DFT results

AlPt2TiCa (space group #119) | r2SCAN meta-GGA | ΔE_f -1.0 eV/atom
Y2Mg3O6 (space group #160) | DFT-LDA (remark: doubtful: it includes the strain energy of another functional's geometry) | ΔE_f -3.3 eV/atom